DFT results

With r2SCAN+rVV10, we obtain for a trivalent silicon defect bonded to three oxygen atoms near the interface of SiO2 on the polar faces of 4H-SiC (4.6 Å into the amorphous SiO2 from interface 1, the Si face, (0001), of 4H-SiC against SiO2, total charge 0, reaction: Si-H + H2S → Si-SH + H2) (remark: one path at one site in one model; an end point may not be fully relaxed; not checked against measurements) an energy of the reaction's starting structure, taking the isolated uncharged passivated site plus H2S in vacuum as zero of -0.10 eV and an E(TS) w.r.t. isolated passivated site (q = 0) + gas-phase H2S of 1.89 eV.